[PET-OMat-S (machine-learned potential)] monoclinic ordered Hf₀.₅Zr₃Ti₂.₅FeSe₂ (space group Cm): ΔHf = -0.60 eV atom⁻¹
[HSE06] triclinic ordered KSn₂Se₀.₅S₃.₅ (space group P1): ΔHf = -0.69 eV atom⁻¹
[WC] monoclinic LuAlTa₂O₈ (space group P2) (remark: doubtful: it includes the strain energy of another functional's geometry): ΔHf = -3.08 eV atom⁻¹
[PBEsol] MgZr4N5 (space group I4/m): ΔHf = -1.82 eV atom⁻¹